Within B2GP-PLYP-D3(BJ)//ωB97X-D3(BJ), the gas-phase dissociative ionization e⁻ + XeF3 → XeF2⁺ + F + 2 e⁻ (remark: not checked against measurements) is found to have a 0 K thermochemical limit for the reaction of 12.46 eV. Within rev-vdW-DF2, an adsorbed SiCl layer on the Si-terminated (210) surface of TiSi (lattice constants b < c < a) (cell cross-section 0.97 nm^2) is found to have a Φ(θ = 6.2 nm⁻²) of 5.14 eV, a Δq$_{Bader}$ per adsorbate (mean, negative for electron gain) at 6.2 nm⁻² of -0.26 e, a Φ(θ = 7.2 nm⁻²) of 5.45 eV, a Δq$_{Bader}$ per adsorbate (mean, negative for electron gain) at 7.2 nm⁻² of -0.25 e, a Φ(θ = 9.2 nm⁻²) of 5.44 eV and a Δq$_{Bader}$ per adsorbate (mean, negative for electron gain) at 9.2 nm⁻² of -0.22 e. Lu-doped wurtzite AlN with Lu on 50% of cation sites (σ = 0, single SQS configuration, Al$_{24}$Lu$_{24}$N$_{48}$) was studied in DFT (LDA), where its static relative permittivity ε$_{r}$ normal to c at constant strain equals 10.32 and its static relative permittivity ε$_{r}$ along c at constant strain equals 14.63. A Zn atom (bonded to 4 O; 3.79 Å from the defect) at an O vacancy (charge 0; the missing O was bonded to 2 In, 1 Ga and 1 Zn; nearest metals In at 1.7 Å, Zn at 1.9 Å, In at 2.5 Å, Ga at 2.6 Å and Zn at 3.5 Å) in amorphous oxide with a metal composition of In:Ga:Zn = 4:2:3 was studied in HSE06 on r²SCAN geometries (remark: such values missed their lab check; a learned potential made the glass; it may ionize in a larger cell), where its ⁶⁷Zn quadrupole coupling C_Q (eQV_zz/h) equals 26.8 MHz. the electron-induced dipolar dissociation of gaseous GaHF into F⁻ and GaH⁺ was studied in CCSD(T)//ωB97X-D3(BJ) (remark: not checked against measurements), where its 0 K thermochemical limit for the reaction equals 9.15 eV. the TiN (B1) Σ17[001](410) STGB was studied in DFT-r2SCAN (remark: not checked against measurements), where its work of separation into two free surfaces equals 1.64 J/m^2. Cl substituting for Si at the Σ11 (113)[1-10] symmetric tilt grain boundary in fluorite CoSi2 (substituting on the most open Si site, one solute atom per 0.94 nm²) was studied in DFT-r2SCAN (remark: not checked against measurements; may not be fully relaxed), where its segregation energy relative to a substitutional site in bulk CoSi$_{2}$ (negative = favorable segregation) equals -1.22 eV. Within HSE06 ΔSCF on r²SCAN+rVV10 geometries, a C atom (bonded to 2 H, O and C) of intact adsorbed EtOH on clean Ge(100)-p(2×2) surface with asymmetric dimers (surface coverage 0.78 nm⁻²) (remark: less sure, as electrons probably drifted into a level that the hole pulls down) is found to have a C 1s core-level binding energy (CLBE, from the surface's pre-adsorption vacuum level, aligned to one measured peak) of 291.82 eV. Within r²SCAN ΔSCF on r²SCAN+rVV10 geometries, a Zr atom (bonded to 4 Cl, and to 3 O of the surface) of intact adsorbed ZrCl4 on amorphous Al$_{2}$O$_{3}$ with 7.2 OH groups/nm² (surface coverage 0.90 nm⁻²) (remark: not checked against measurements; one small patch, and a learned potential made the glass; the surface is metastable, as it has a lower form; a bond of the surface opens; less sure for a transition metal in a compound) is found to have a Zr 3d5/2 BE shift from Zr with 4 bonded Cl neighbors in ZrCl$_{4}$ vapor of -1.90 eV, an initial-state contribution to the Zr 3d5/2 core-level shift relative to Zr bonded to 4 Cl in gas-phase ZrCl$_{4}$ of -0.89 eV and a core-hole screening part of the Zr 3d5/2 CLS relative to Zr coordinated to 4 Cl in an isolated ZrCl$_{4}$ molecule of -1.01 eV. Within DFT-r2SCAN, Y$_{5}$Ge$_{3}$C [#193] is found to have a unit-cell parameter a of 8.482 angstrom and a unit-cell edge length c of 6.517 angstrom. Within DFT-r2SCAN, a Zn atom (bonded to 4 O; 2.81 Å from the defect) at interstitial H (charge +1; as a hydroxyl; nearest metals Zn at 2.3 Å, Ga at 2.5 Å, In at 2.6 Å, Zn at 2.8 Å and In at 2.9 Å) in low-density a-InGaZnO$_{4}$ model with ρ = 5.53 g·cm⁻³ (remark: not checked against measurements; a learned potential made the glass; without the cell's charged background, about 0.2 eV higher per unit of positive charge; with the core hole its sign may differ) is found to have a Zn 1s BE shift (initial state only) vs. mean Zn BE of the defect-free film of -0.09 eV and an initial-state ΔBE(Zn 1s) vs. the same atom without the defect of 0.12 eV. Within r²SCAN + Landauer transport, the hcp Ru(0001) / fcc Ir(111) junction (listed from the bottom up, strained by up to 0.3%, close-packed rows parallel) (remark: this method missed its lab check; an idealized interface) is found to have an areal resistance of 0.307 fΩ m², an average reflection probability R for electrons incident from the lower Ru side of 31.4 %, an electron reflection coefficient R (mean), top Ir side incidence of 39.4 % and a ballistic Landauer conductance per unit area of 1.153 ×10¹⁵ S/m².